Calculations on tetragonal ordered Si<sub>0.125</sub>Ge<sub>0.875</sub> (space group No. 115) with HSEsol yield a computed lowest direct band-gap energy E<sub>dir</sub> of 1.077 eV.

Calculations on monoclinic Ca<sub>4</sub>HfPtO<sub>8</sub> (space group No. 10) (-4.5% isotropic strain within the (010) plane) with DFT (r2SCAN) yield a longest Hf–neighbour distance in the first coordination sphere of 2.120 Å and a lattice strain Δd/d<sub>0</sub> of the (010) planes of 2.653 %.

Calculations on monoclinic IrNi<sub>4</sub>CuAl<sub>4</sub> (space group No. 8) (-1.5% isotropic strain within the (100) plane) with DFT (PBEsol) yield an average DOS within approximately ±0.2 eV of the Fermi level of 0.384 states/eV per atom, a strain energy per atom of 5.624 meV atom⁻¹ and a mean in-plane normal stress in the tension-positive convention of -5.139 GPa.

With rVV10, we obtain for half-Heusler VCoSb (two-up, two-down spin sequence) a maximum atom-resolved spin moment of 1.023 Bohr magnetons and an energy relative to the ferromagnetically initialized solution of 40.22 meV per V atom.

With DFT (PBEsol), we obtain for GaAl5As4Sb2 (space group P3m1) a compression modulus of 63 GPa.

Calculations on tetragonal CaPdCl<sub>4</sub> (space group No. 140) with hybrid DFT (HSE06) yield an E<sub>form</sub> of -1.56 eV atom⁻¹.

With DFT (LDA), we obtain for tetragonal CaAg<sub>2</sub>GeS<sub>4</sub> (space group No. 121) an average DOS within approximately ±0.2 eV of the Fermi level of 0.012 states/eV per atom.

Calculations on monoclinic C<sub>6</sub>H<sub>4</sub>ClNO (space group No. 4) with rVV10 yield a unit-cell edge length a of 7.167 Å, a lattice constant b of 3.689 Å, a unit-cell parameter c of 11.51 Å, a density ρ of 1.583 g/cm³, an average nearest-neighbour interatomic distance of 1.210 Å and a lattice angle β of the conventional cell of 102.7 °.

Calculations on monoclinic ordered Hf<sub>0.25</sub>Zr<sub>0.25</sub>Ti<sub>0.5</sub>O<sub>2</sub> (space group No. 8) (-0.8% isotropic strain within the (001) plane) with DFT (PBEsol) yield a strain energy per atom of 1.377 meV atom⁻¹ and a mean in-plane normal stress in the tension-positive convention of -1.956 GPa.

With DFT (PBEsol), we obtain for tetragonal K<sub>2</sub>HgSiTe<sub>4</sub> (space group No. 121) a C<sub>33</sub> of 49.85 GPa, a C<sub>44</sub> of 5.60 GPa, a ν<sub>H</sub> of 0.302, a polycrystalline longitudinal sound velocity of 2.423 km s⁻¹, a v<sub>t</sub> (polycrystal) of 1.290 km s⁻¹ and a Θ<sub>D</sub> (elastic) of 135.1 K.

With DFT (r2SCAN), we obtain for rhombohedral Li<sub>2</sub>CaAg<sub>2</sub>P<sub>2</sub> (space group No. 166) (-2.4% isotropic strain within the (10-10) plane) a unit-cell parameter c of 22.19 Å, a density ρ of 4.661 g/cm³, an average nearest-neighbour interatomic distance of 2.573 Å, a shortest Li nearest-neighbour distance of 2.494 Å, a longest Li–neighbour distance in the first coordination sphere of 3.352 Å and a lattice strain Δd/d<sub>0</sub> of the (10-10) planes of 1.602 %.

Calculations on monoclinic Cu<sub>2</sub>In (space group No. 12) with DFT (r2SCAN) yield a density ρ of 8.923 g/cm³, an average nearest-neighbour interatomic distance of 2.567 Å, a unit-cell edge length a of 9.900 Å, a lattice constant b of 3.043 Å, a unit-cell parameter c of 6.394 Å and a lattice angle β of the conventional cell of 110.8 °.